Simulation summary

r²SCAN shifted to the HSE06 gap + SOC predicts that Cs2CdI3Br in #71 has a calculated energy difference ΔE (absorption onset minus band gap) of 0.23 eV, an absorption threshold for vertical transitions at α = 10 μm⁻¹ of 3.83 eV, a direct absorption coefficient at 589 nm of 0.00 per μm and an ideal solar cell efficiency for a 0.5 μm thick absorber with direct absorption only of 7.6 %. r²SCAN+rVV10 shifted to the HSE06 gap predicts that W3MoTe4Se4 in P-6m2 has a calculated energy difference ΔE (absorption onset minus band gap) of 0.86 eV, an absorption threshold for vertical transitions at α = 10 μm⁻¹ of 1.61 eV, a direct absorption coefficient at 589 nm of 20 per μm and an ideal solar cell efficiency for a 0.5 μm thick absorber with direct absorption only of 10.5 %. r²SCAN+U shifted to the HSE06 gap predicts that Ba2MnO4 in I4/mmm has a calculated energy difference ΔE (absorption onset minus band gap) of 0.20 eV, an absorption threshold for vertical transitions at α = 10 μm⁻¹ of 2.62 eV, a direct absorption coefficient at 589 nm of 9.0 per μm and an ideal solar cell efficiency for a 0.5 μm thick absorber with direct absorption only of 21.6 %. r²SCAN+rVV10 shifted to the HSE06 gap predicts that PbY2I2 in P-3m1 has a calculated energy difference ΔE (absorption onset minus band gap) of 0.60 eV, an absorption threshold for vertical transitions at α = 10 μm⁻¹ of 1.00 eV, a direct absorption coefficient at 589 nm of 18 per μm and an ideal solar cell efficiency for a 0.5 μm thick absorber with direct absorption only of 4.3 %. r²SCAN shifted to the HSE06 gap predicts that MoFe2P12 in #60 has a calculated energy difference ΔE (absorption onset minus band gap) of 0.56 eV, an absorption threshold for vertical transitions at α = 10 μm⁻¹ of 2.00 eV, a direct absorption coefficient at 589 nm of 13 per μm and an ideal solar cell efficiency for a 0.5 μm thick absorber with direct absorption only of 13.6 %. r²SCAN+rVV10 shifted to the HSE06 gap predicts that NdH2Br in R-3m (remark: 4f levels left out) has a calculated energy difference ΔE (absorption onset minus band gap) of 0.21 eV, an absorption threshold for vertical transitions at α = 10 μm⁻¹ of 2.71 eV, a direct absorption coefficient at 589 nm of 0.00 per μm and an ideal solar cell efficiency for a 0.5 μm thick absorber with direct absorption only of 7.9 %. r²SCAN shifted to the HSE06 gap + SOC predicts that Cs3Pb2Br4Cl3 in #44 has a calculated energy difference ΔE (absorption onset minus band gap) of 0.00 eV, an absorption threshold for vertical transitions at α = 10 μm⁻¹ of 3.12 eV, a direct absorption coefficient at 589 nm of 3.4 per μm and an ideal solar cell efficiency for a 0.5 μm thick absorber with direct absorption only of 25.3 %. r²SCAN+rVV10 shifted to the HSE06 gap predicts that Ba2InSbS5 in #36 has a calculated energy difference ΔE (absorption onset minus band gap) of 0.56 eV, an absorption threshold for vertical transitions at α = 10 μm⁻¹ of 3.06 eV, a direct absorption coefficient at 589 nm of 0.00 per μm and an ideal solar cell efficiency for a 0.5 μm thick absorber with direct absorption only of 9.2 %. r²SCAN+rVV10 shifted to the HSE06 gap gives Rb3Ag2NpBr9 in #164 a calculated energy difference ΔE (absorption onset minus band gap) of 0.09 eV, an absorption threshold for vertical transitions at α = 10 μm⁻¹ of 1.50 eV, a direct absorption coefficient at 589 nm of 2.4 per μm and an ideal solar cell efficiency for a 0.5 μm thick absorber with direct absorption only of 29.8 %. r²SCAN+rVV10 shifted to the HSE06 gap gives LiGa3I4 in #139 a calculated energy difference ΔE (absorption onset minus band gap) of 0.22 eV, an absorption threshold for vertical transitions at α = 10 μm⁻¹ of 2.61 eV, a direct absorption coefficient at 589 nm of 1.9 per μm and an ideal solar cell efficiency for a 0.5 μm thick absorber with direct absorption only of 22.9 %. r²SCAN+U shifted to the HSE06 gap predicts that Th4UO10 in R-3m has a calculated energy difference ΔE (absorption onset minus band gap) of 0.01 eV, an absorption threshold for vertical transitions at α = 10 μm⁻¹ of 6.30 eV, a direct absorption coefficient at 589 nm of 0.00 per μm and an ideal solar cell efficiency for a 0.5 μm thick absorber with direct absorption only of 5.8 %. r²SCAN+rVV10 shifted to the HSE06 gap gives Ca2YbSbBr3 in #123 a calculated energy difference ΔE (absorption onset minus band gap) of 0.00 eV, an absorption threshold for vertical transitions at α = 10 μm⁻¹ of 1.91 eV, a direct absorption coefficient at 589 nm of 16 per μm and an ideal solar cell efficiency for a 0.5 μm thick absorber with direct absorption only of 26.1 %.